Simulation summary

[rev-vdW-DF2] reaction IrCp(CO)2* → IrCp(CO)* + CO* on Ir(211) precovered with 1.6 (Cp) per nm², 1.82 nm² cell: Ir-C distance in the transition state (breaking bond) = 2.32 Å, magnitude of the transition state's imaginary frequency (rigid slab) = 157 cm-1, net Bader charge on the adsorbate in the transition state = -0.40 e, zero-point correction to the forward barrier = -0.02 eV